1. Br-covered Ru(0001) at a coverage of 1.3 Br atoms/nm², starting from the clean surface, 0.76 nm² cell: r2SCAN+rVV10 (remark: this method missed its lab check on level shifts) work function Φ 4.91 eV, ΔΦ relative to the unmodified surface -0.17 eV
2. SiCl adsorbed on Cu(111), 0.9 nm² cell: rev-vdW-DF2 (remark: lies above a mixture of thinner and denser layers in rev-vdW-DF2) work function at a coverage of 2.2 per nm² 5.31 eV, adsorbate Bader charge, averaged over the adlayer, at 2.2 adsorbates/nm² 0.09 e
3. fully strained (unrelaxed in-plane) epitaxial Ni layer on Pd(110), 2 monolayers: r2SCAN+rVV10 (remark: the slab's magnetism may be an artefact) work function Φ 4.23 eV, shortest distance between the first layer and substrate Pd atoms 2.68 Å, q_Bader per atom (first layer) 0.17 e, surface-layer spin moment per atom, magnitude, from Hirshfeld analysis 1.01 μ_B, d-band center of the topmost atomic layer (E_F = 0) -1.62 eV
4. AlIr (space group Pm-3m, #221), freestanding NW (wire axis ∥ [110], D = 1.53 nm), 58 atoms per repeat, as Al29Ir29: RPBE on rescaled r2SCAN geometries (remark: this method missed its lab check on elements' work functions) work function 4.38 eV